Computed values

| Formula | Symmetry | Case | Theory | Result |
|---|---|---|---|---|
| CoMnGe | P6_3/mmc | uniaxially strained by -2.25% along [11-20], zero transverse strain | PBEsol+DMFT | highest long-lived on-site d-electron moment in the paramagnetic (PM) phase 2.645 μB; instantaneous d-shell moment (maximum over sites) 3.016 μB |
| Al2Fe5C3 | R-3m | - | PBEsol+DMFT | highest long-lived on-site d-electron moment in the paramagnetic (PM) phase 1.020 μB; instantaneous d-shell moment (maximum over sites) 1.924 μB; QP mass enhancement 2.104 |
| TiSi | Cmmm | - | PBEsol+DMFT | highest long-lived on-site d-electron moment in the paramagnetic (PM) phase 0.115 μB; instantaneous d-shell moment (maximum over sites) 1.616 μB; QP mass enhancement 1.133 |
| GaFeMn | Pnma | - | PBEsol+DMFT | highest long-lived on-site d-electron moment in the paramagnetic (PM) phase 2.726 μB; instantaneous d-shell moment (maximum over sites) 3.117 μB |
| Al6Mn2YLa | Fm-3m | - | PBEsol+DMFT | highest long-lived on-site d-electron moment in the paramagnetic (PM) phase 0.227 μB; instantaneous d-shell moment (maximum over sites) 1.815 μB; QP mass enhancement 1.207 |
| D022 Al3Ti | - | - | PBEsol+DMFT | highest long-lived on-site d-electron moment in the paramagnetic (PM) phase 0.160 μB; instantaneous d-shell moment (maximum over sites) 1.669 μB; QP mass enhancement 1.139 |
| CuLaO3 | R-3c | +1% equibiaxial strain in (0001), other strain components zero | PBEsol+DMFT | highest long-lived on-site d-electron moment in the paramagnetic (PM) phase 0.112 μB; instantaneous d-shell moment (maximum over sites) 0.939 μB; QP mass enhancement 1.321 |
| TaCoSe2 | P21/c | at 6 GPa | PBEsol+DMFT | highest long-lived on-site d-electron moment in the paramagnetic (PM) phase 0.265 μB; instantaneous d-shell moment (maximum over sites) 1.442 μB; QP mass enhancement 1.374 |
| FeCaSb2 | P4/nmm | at 1 GPa | PBEsol+DMFT | highest long-lived on-site d-electron moment in the paramagnetic (PM) phase 0.945 μB; instantaneous d-shell moment (maximum over sites) 1.971 μB; QP mass enhancement 1.823 |
| Ti3Y5N8 | R-3m | uniaxial [1-100] strain of +1.6% | PBEsol+DMFT | highest long-lived on-site d-electron moment in the paramagnetic (PM) phase 0.096 μB; instantaneous d-shell moment (maximum over sites) 1.366 μB; QP mass enhancement 1.132 |
| Ni7Pt | P-6m2 | uniaxial [11-20] strain of +1% | PBEsol+DMFT | highest long-lived on-site d-electron moment in the paramagnetic (PM) phase 0.436 μB; instantaneous d-shell moment (maximum over sites) 1.050 μB; QP mass enhancement 2.247 |
| Ru3Si2B2 | Cmmm | - | PBEsol+DMFT | highest long-lived on-site d-electron moment in the paramagnetic (PM) phase 0.084 μB; instantaneous d-shell moment (maximum over sites) 1.490 μB; QP mass enhancement 1.109 |
| Ir2Au3PtFe2 | Pmmm | (010) in-plane biaxial strain of -1.6% | PBEsol+DMFT | highest long-lived on-site d-electron moment in the paramagnetic (PM) phase 2.761 μB; instantaneous d-shell moment (maximum over sites) 2.928 μB |
| Ba2MnP2O8 | C2/m | -0.8% biaxial strain in the (001) plane | PBEsol+DMFT | highest long-lived on-site d-electron moment in the paramagnetic (PM) phase 4.848 μB; instantaneous d-shell moment (maximum over sites) 4.863 μB |
| Fe2InSe2 | I4/mmm | - | PBEsol+DMFT | highest long-lived on-site d-electron moment in the paramagnetic (PM) phase 2.341 μB; instantaneous d-shell moment (maximum over sites) 2.641 μB |
| Cr2B | I4/mcm | - | PBEsol+DMFT | highest long-lived on-site d-electron moment in the paramagnetic (PM) phase 0.184 μB; instantaneous d-shell moment (maximum over sites) 1.912 μB; QP mass enhancement 1.251 |
| Ag2Li2MoO4 | C2/m | on the lattice of Na2Li2MoO4 | PBEsol+DMFT | highest long-lived on-site d-electron moment in the paramagnetic (PM) phase 0.912 μB; instantaneous d-shell moment (maximum over sites) 1.671 μB; QP mass enhancement 3.353 |
| V5Se2 | I4/mmm | - | PBEsol+DMFT | highest long-lived on-site d-electron moment in the paramagnetic (PM) phase 0.283 μB; instantaneous d-shell moment (maximum over sites) 1.905 μB; QP mass enhancement 1.310 |
| Zn3CoLa | Pm-3m | - | PBEsol+DMFT | highest long-lived on-site d-electron moment in the paramagnetic (PM) phase 0.264 μB; instantaneous d-shell moment (maximum over sites) 1.326 μB; QP mass enhancement 1.270 |
| V8FeCoZn2 | I4/mmm | - | PBEsol+DMFT | highest long-lived on-site d-electron moment in the paramagnetic (PM) phase 0.457 μB; instantaneous d-shell moment (maximum over sites) 2.001 μB; QP mass enhancement 1.460 |
| CaRuCuSi2 | I-4m2 | -1.5% biaxial strain in the (001) plane | PBEsol+DMFT | highest long-lived on-site d-electron moment in the paramagnetic (PM) phase 0.120 μB; instantaneous d-shell moment (maximum over sites) 1.400 μB; QP mass enhancement 1.075 |
| Ti2SnN | P63/mmc | - | PBEsol+DMFT | highest long-lived on-site d-electron moment in the paramagnetic (PM) phase 0.175 μB; instantaneous d-shell moment (maximum over sites) 1.574 μB; QP mass enhancement 1.220 |
| Pt3Ir4Fe2 | C2/m | in the unit cell of Fe2Ir4Ni3 | PBEsol+DMFT | highest long-lived on-site d-electron moment in the paramagnetic (PM) phase 1.218 μB; instantaneous d-shell moment (maximum over sites) 2.091 μB; QP mass enhancement 1.874 |
| Cr2Hf3C4N | R3m | - | PBEsol+DMFT | highest long-lived on-site d-electron moment in the paramagnetic (PM) phase 1.197 μB; instantaneous d-shell moment (maximum over sites) 2.198 μB; QP mass enhancement 2.676 |